Computed values

| crystal | space group | case | functional | remark | result | measured |
|---|---|---|---|---|---|---|
| LaB6 | Pm-3m | Y substituting for La, 1 in 8 | DFT-PBE | doubtful: it includes the strain energy of another functional's geometry | ΔE_sub 0.93 eV | - |
| monoclinic CsSbO2 | C2/c | (0 0 1) surface, 4.7 Å thick film | DFT-PBEsol | - | mean nearest-neighbour (NN) spacing 2.167 Å; distance between the top and bottom atomic planes of the slab 2.967 Å; closest atom–atom distance 1.891 Å | - |
| CaF2-type NiSi2 | - | (1 1 0) surface, 9.6 Å thick film | DFT (LDA) | - | vacuum work function 4.92 eV | NiSi2 (Fm-3m): work function = 5.03 eV |
| monoclinic iron nickel boride (FeNiB2) | P2_1/m | (0 1 0) surface, 9.0 Å thick film | DFT-PBEsol | doubtful | mean nearest-neighbour (NN) spacing 1.920 Å; distance between the top and bottom atomic planes of the slab 7.450 Å; closest atom–atom distance 1.757 Å | - |